Simulation summary

| Crystal | Symmetry | Case | Theory | Remark | Result |
|---|---|---|---|---|---|
| ordered PbS0.8Te0.2 | Immm | - | HSE06 | - | calculated minimum direct band gap 0.652 eV |
| Na2RhF6 | P-31m | - | HSE06 | doubtful | calculated largest energy gap near the Fermi level 2.143 eV |
| Mo3S3SeTe2 | Cm | 2D form, 2-layer slab | vdW-DF3-opt1 | doubtful | conduction-band effective mass 0.71 mₑ |
| YScSb2 | P-3m1 | - | PBEsol | - | formation energy from the elements -1.0 eV atom⁻¹ |